HSE06+rVV10 on r2SCAN+rVV10 geometries predicts that one Cd atom on free-standing monolayer 1H-MoTe2 with O in place of one Te of the upper face (remark: the same calculation in r2SCAN+rVV10 missed its lab check) has a binding energy (at its deepest site, against the free atom, positive if bound) of 0.61 eV, an energy relative to the free atom (at the transition state for passing through) of 2.13 eV, an energy relative to an adatom on the pristine sheet (at its deepest site) of -0.33 eV and an energy relative to an adatom on the pristine sheet (at the transition state for passing through) of 2.41 eV.